{"formula": "TaNa₃Se₄", "sg": "No. 121", "xc": "GAM", "elastic tensor component C33 [GPa]": 23.16, "elastic tensor component C44 [GPa]": 6.12, "Poisson's ratio (Hill)": 0.372, "longitudinal wave speed c_L in a polycrystal [km/s]": 2.704, "polycrystalline transverse sound velocity [km/s]": 1.221, "Θ_D (elastic) [K]": 126.8}
{"formula": "Nb2Sn", "sg": "I4/mmm", "xc": "PET-MAD-S 1.6 (machine-learned potential)", "B_0 [GPa]": 147}
{"formula": "Pd₆MnHf", "sg": "No. 123", "xc": "DFT-LDA", "density of states within about 0.2 eV of the Fermi energy [states/eV per atom]": 0.640, "spin polarization ratio near the Fermi energy [%]": 25.48, "isotropic shear modulus μ (Hill approximation) [GPa]": 84.52, "isotropic Young's modulus in the Voigt–Reuss–Hill (VRH) scheme [GPa]": 223.6, "elastic tensor component C11 [GPa]": 278.2, "elastic tensor component C12 [GPa]": 175.0}
{"formula": "MoNb₂Ta₂P₅", "sg": "No. 187", "case": "P6̄m2 ordering, 20% unlike pairs", "xc": "r²SCAN", "ρ [g/cm^3]": 8.510, "average distance from each atom to its closest neighbor [Å]": 2.513, "unit-cell parameter a [Å]": 3.308, "c-axis lattice parameter [Å]": 32.89}
{"formula": "Sc₂S₂Se", "sg": "No. 166", "xc": "rev-vdW-DF2", "frequency of the lowest Γ-point optical mode (negative values denote imaginary frequencies) [cm-1]": 84.71}
{"formula": "CuAgO", "sg": "No. 11", "xc": "MACE-MPA-0 (machine-learned potential)", "E_form [eV per atom]": -0.34}
{"formula": "Pt₅Fe", "sg": "No. 123", "case": "moments aligned in the same direction", "xc": "GGA-PBEsol", "density of states within about 0.4 eV of the Fermi energy [states/eV per atom]": 1.220, "spin polarization ratio near the Fermi energy [%]": -0.25, "largest local magnetic moment (spin contribution) [Bohr magnetons]": 2.869}
{"formula": "Sn₄CaSrO₁₀", "sg": "No. 1", "xc": "HSE", "calculated bandgap [eV]": 3.38}
{"formula": "C2H6Hg2O6S2", "sg": "C2/c", "case": "at 3 GPa", "xc": "HSEsol+SOC", "remark": "doubtful", "orientationally averaged effective hole mass (harmonic average) [m_e]": 1.365}
{"formula": "AgI₃", "sg": "No. 166", "xc": "HSE", "calculated bandgap [eV]": 1.12}
{"formula": "MnSi₂", "sg": "No. 225", "xc": "GGA-PBEsol", "calculated bandgap [eV]": 0.00}
{"formula": "Bi₂O₂Te", "sg": "No. 139", "case": "[100], [001] shear strain component = +1.5%", "xc": "HSE", "average distance from each atom to its closest neighbor [Å]": 2.535, "distance from tellurium to the closest atom in its first coordination shell [Å]": 3.390, "longest Te bond length in the first coordination shell [Å]": 4.402}
{"formula": "CH₇Ga₃O", "sg": "No. 2", "case": "biaxial ε_∥ = -3.6%, (010) plane", "xc": "TASK", "remark": "doubtful", "m_e* [m_e]": 4.94}
{"formula": "NiZrAs", "sg": "No. 63", "case": "biaxial ε_∥ = -1.6%, (001) plane", "xc": "rev-vdW-DF2", "density of states within about 0.2 eV of the Fermi energy [states/eV per atom]": 0.777, "strain energy [meV atom⁻¹]": 4.759, "mean in-plane stress σ_∥ (positive = tensile) [GPa]": -2.789}
{"formula": "HgBe₄Te₅", "sg": "No. 119", "xc": "GFN1-xTB (tight binding)", "remark": "without LO-TO splitting", "highest Γ-point phonon frequency [cm-1]": 635}
{"formula": "Ga₂Hg₃O₆", "sg": "No. 167", "xc": "GGA-PBEsol", "remark": "doubtful", "orientationally averaged effective hole mass (harmonic average) [m_e]": 2.456}
{"formula": "Ga₂PdCo₂IrMn₂", "sg": "No. 115", "xc": "r²SCAN", "E_form [eV per atom]": -0.43}
{"formula": "Al₃Mo₂", "sg": "No. 139", "case": "under 1.5 GPa", "xc": "r²SCAN", "density of states within about 0.2 eV of the Fermi energy [states/eV per atom]": 0.472}
{"formula": "VZr₃S₂Se₆", "sg": "No. 156", "xc": "rev-vdW-DF2", "net magnetic moment μ [Bohr magnetons per atom]": 0.09}
{"formula": "NiPd₃Mn₄", "sg": "No. 139", "xc": "r²SCAN", "net magnetic moment μ [Bohr magnetons per atom]": 2.30}
{"formula": "LaBaNaBr₆", "sg": "No. 143", "case": "biaxial ε_∥ = -0.5%, (0001) plane", "xc": "r²SCAN+D4", "remark": "doubtful", "orientationally averaged effective hole mass (harmonic average) [m_e]": 1.875}
{"formula": "thortveitite-type In₂Ge₂O₇", "case": "[001], [010] shear strain component = +4.5%", "xc": "r²SCAN", "orientationally averaged effective hole mass (harmonic average) [m_e]": 1.320, "strain energy [meV atom⁻¹]": 5.542, "shearing stress [GPa]": 3.019}
{"formula": "YAlB2O6", "sg": "R-3", "xc": "WC", "remark": "doubtful", "orientationally averaged effective hole mass (harmonic average) [m_e]": 1.357}
{"formula": "orthorhombic CrB", "xc": "PBEsol+DMFT", "largest paramagnetic-state d-shell local moment at long times [Bohr magnetons]": 0.225, "largest instantaneous d-shell magnetic moment [Bohr magnetons]": 1.872, "quasi-particle mass in units of the bare band mass": 1.256}
{"formula": "ZnCuAl4O8", "sg": "F-43m", "case": "at 4 GPa", "xc": "mBEEF", "density of states within about 0.4 eV of the Fermi energy [states/eV per atom]": 0.222, "spin polarization ratio near the Fermi energy [%]": -97.62, "largest local magnetic moment (spin contribution) [Bohr magnetons]": 0.654}
{"formula": "SnTi₂S₄Te₂", "sg": "No. 8", "xc": "r²SCAN+rVV10", "V/N [Å³ per atom]": 24.7}
{"formula": "Si₉C₇", "sg": "No. 156", "xc": "optB88-vdW", "calculated bandgap [eV]": 0.00}
{"formula": "FeNbF6", "sg": "Fm-3m", "xc": "GGA-PBEsol", "E_form [eV per atom]": -2.58}
{"formula": "In₆AuCuPd₈", "sg": "No. 139", "xc": "GGA-PBEsol", "E_form [eV per atom]": -0.45}
{"formula": "PbTiMg₂", "sg": "No. 123", "xc": "r²SCAN", "Θ_D (elastic) [K]": 325.9}
{"formula": "WMn2Al", "sg": "P4/mmm", "xc": "GGA-PBEsol", "V/N [Å³ per atom]": 12.6}
{"formula": "Co₂Fe₃Mn", "sg": "No. 6", "xc": "v2-sregTM", "net magnetic moment μ [Bohr magnetons per atom]": 2.19}